First-principles data

Within PET-OMat-S (machine-learned potential), Ca incorporated on the Cd sublattice (Ca(Cd)) in stannite Cu2CdSnTe4 (1-in-4 replacement) is found to have a substitution energy of -1.54 eV.
Within GGA-PBEsol, Sn incorporated on the Ga sublattice (Sn(Ga)) (next to 3 Cu and 3 Ni) in trigonal Zr2Ni3CuGa2 in No. 156 (1-in-8 replacement) is found to have a substitution energy of 0.30 eV.
orthorhombic BaIrIn2(110) in No. 63 (film thickness 12.3 Å) was studied in HSEsol+SOC, where its calculated bandgap equals 0.00 eV.
tetragonal Ta3Cd2 in No. 139 was studied in LAK, where its density of states within about 0.4 eV of the Fermi energy equals 0.514 states/eV per atom.
Within r²SCAN, Cr substituting for Mo in Ti2MoSi2 in P4/mbm (1 in 6) is found to have an a-axis lattice constant of 6.482 Å, a c of 3.482 Å, an average nearest-neighbor distance at the 4-coordinate dopant site of 2.507 Å and a per-atom volume change ΔV/V_0 of -0.767 %.
Within vdW-DF2, the (001) surface of ScTiNi in Pnma (11.0 Å film) is found to have a density of states within about 0.2 eV of the Fermi energy of 1.233 states/eV per atom.
Within GGA-PBEsol, Ni incorporated on the Pd sublattice (Ni(Pd)) in rhombohedral La2FePdO6 in No. 148 (1-in-4 replacement) (remark: not the ground state) is found to have a density of states within about 0.4 eV of the Fermi energy of 0.351 states/eV per atom, a spin polarisation near the Fermi level of -46.91 %, a net μ_spin per cell of 14.75 μB and a maximum atom-resolved spin moment of 3.035 μB.
orthorhombic Mg3MoN3 in No. 63 was studied in r²SCAN, where its formation energy from the elements equals -0.73 eV/atom.
Mg3RuO6 in R-3 was studied in r2SCAN+rVV10, where its density of states within about 0.4 eV of the Fermi energy equals 0.288 states/eV per atom, its spin polarisation near the Fermi level equals 98.61 % and its maximum atom-resolved spin moment equals 1.401 μB.
Ge incorporated on the Ga sublattice (Ge(Ga)) in cubic V6IrGa in No. 200 (1-in-4 replacement) was studied in r2SCAN+rVV10, where its density of states within about 0.4 eV of the Fermi energy equals 0.895 states/eV per atom.
Within GGA-PBEsol, a neutral Ir vacancy in Ti3Ir in Fm-3m (32-atom cell, Ir-rich) is found to have a formation energy of 5.36 eV.
The (100) surface of Sr2CuCrO3S in P4/nmm (3.9 Å film) was studied in PET-OMat-S (machine-learned potential), where its surface formation energy equals 0.78 J m⁻².
Hf substituting for Zr in Zr2TiSn in P4/mmm (1 in 16) was studied in GGA-PBEsol, where its substitution energy equals 0.18 eV.
tetragonal SrMgPd2Ga(100) in No. 119 (film thickness 4.2 Å) was studied in r²SCAN, where its mean nearest-neighbor separation equals 2.613 Å, its geometric slab thickness excluding atomic radii equals 3.209 Å and its shortest interatomic distance d_min equals 2.438 Å.
A neutral Se-on-Te antisite (3-fold site) in Te2Se in R3m (48-atom cell, Te-rich) was studied in HSE06+D3(BJ) (remark: doubtful: it includes the strain energy of another functional's geometry), where its formation energy equals -0.21 eV.
Within r²SCAN, monoclinic RuSeTe(001) in No. 14 (film thickness 12.3 Å) is found to have a conduction band minimum below the vacuum level of 4.11 eV.
Within HSE, a neutral P vacancy (next to 3 Ga and 1 In) in InGa5P6 in P2 (24-atom cell) is found to have a calculated largest gap near E_F of 0.324 eV and a calculated energy separation between the highest filled and lowest empty states of 0.000 eV.
tetragonal Ga2AlNP2 in No. 119 was studied in GGA-PBEsol (remark: without LO-TO splitting), where its highest optical phonon frequency at Γ equals 513 cm^-1.
Pt substituting for Ag (13-fold site) in Ag2Cu in P4/nmm (1 in 16) was studied in r2SCAN+SOC, where its substitution energy equals -0.44 eV.
Within rev-vdW-DF2, Pd incorporated on the Nb sublattice (Pd(Nb)) in 2H-NbSe2 in No. 194 (1-in-8 replacement) (remark: doubtful: the cells may differ in a second way, such as a distortion that only some of them made, so their differences needn't come from the stated change) is found to have a density of states within about 0.4 eV of the Fermi energy of 0.502 states/eV per atom.
Within r2SCAN+SOC, a neutral La monovacancy (V(La)) (site 2 of 4) in tetragonal La9AlSn2 in No. 123 (24-atom supercell, elemental reference states) (remark: doubtful: it includes the strain energy of another functional's geometry) is found to have a formation energy of 1.16 eV.
orthorhombic TaVSi in No. 62 was studied in TASK, where its density of states within about 0.4 eV of the Fermi energy equals 0.369 states/eV per atom.
Within r²SCAN, a neutral Zn vacancy in LuCuZnAs2 in P3m1 (30-atom cell) is found to have a density of states within about 0.4 eV of the Fermi energy of 0.204 states/eV per atom.
BaAgCuSb2 in P4/nmm was studied in optB88-vdW, where its density of states within about 0.2 eV of the Fermi energy equals 0.377 states/eV per atom.